Computed values

With PBE, we obtain for Co3NiO6 in R3 a net magnetic moment of 0.10 μB per atom. With PBEsol, we obtain for the hexagonal close-packed nickel(0001) surface (slab thickness = 22.1 Å) a net magnetic moment of 0.67 μB per atom. With revPBE, we obtain for CoCu2 in I4/mmm a net magnetic moment of 0.54 μB per atom. Calculations on a 2D sheet of tolbachite (copper dichloride) (2-layer-thick film) with LDA yield a net magnetic moment of 0.00 μB per atom. Calculations on the Co2PdNi2(110) surface in I4mm (slab thickness = 3.5 Å) with vdW-DF-cx yield a net magnetic moment of 1.09 μB per atom. With PBEsol, we obtain for the MnCu5(001) surface in P2/m (slab thickness = 19.0 Å) a net magnetic moment of 0.63 μB per atom. Calculations on a (110) surface slab of cobalt monoaluminide (~10 Å thick, outermost Al replaced by Pt) with PBE yield a net magnetic moment of 0.48 μB per atom. Calculations on the Cu3Au-type MnPt3(111) surface (slab thickness = 6.7 Å) with PW91 yield a net magnetic moment of 1.16 μB per atom. Calculations on the CaCo2As2(101) surface in I4/mmm (slab thickness = 3.7 Å) with PBE yield a net magnetic moment of 0.03 μB per atom. With r2SCAN+rVV10, we obtain for the NiFe(11-20) surface in P-6m2 (slab thickness = 7.4 Å) a net magnetic moment of 1.84 μB per atom. Calculations on CoCu in P-6m2 with PBE yield a net magnetic moment of 0.79 μB per atom. Calculations on MnCoPdNi5 in P4/mmm with PBEsol yield a net magnetic moment of 1.10 μB per atom. With PBEsol, we obtain for a (001) surface slab of manganese monophosphide (~9 Å thick, outermost P replaced by As) (remark: doubtful: the cells may be in different spin or electronic states, so their differences needn't come from the stated change) a net magnetic moment of 0.56 μB per atom. Calculations on Fe2CoNiB2 in Cm with revPBE yield a net magnetic moment of 0.88 μB per atom. Calculations on the MnCoPtNi(110) surface in Pmm2 (slab thickness = 8.5 Å) with PBEsol yield a net magnetic moment of 1.58 μB per atom. Calculations on the TaMnGe4(100) surface in C2/m (slab thickness = 12.4 Å) with PBEsol yield a net magnetic moment of 0.27 μB per atom. Calculations on IrCo6 in R-3 with PBEsol (remark: doubtful) yield a net magnetic moment of 1.33 μB per atom. With r2SCAN, we obtain for IrPtAg2 in Pmm2 a net magnetic moment of 0.09 μB per atom. Calculations on Fe2SeO6 in P4_2/mnm with PBEsol (remark: not the ground state) yield a net magnetic moment of 0.35 μB per atom. Calculations on the Mn2CoNi(110) surface in P4/mmm (slab thickness = 4.0 Å) with PBEsol yield a net magnetic moment of 2.12 μB per atom. Calculations on CdMnTe2 in P-3m1 with LDA yield a net magnetic moment of 1.06 μB per atom. Calculations on the VMnN(110) surface in I4_1md (slab thickness = 7.0 Å) with PBE yield a net magnetic moment of 0.54 μB per atom. Calculations on the Heusler Co2MnGa(110) surface (slab thickness = 4.0 Å) with PBE yield a net magnetic moment of 1.59 μB per atom. Calculations on a 2D sheet of TiVSnS6 in Cm (2-layer-thick film) with PBE+D3(BJ) yield a net magnetic moment of 0.10 μB per atom.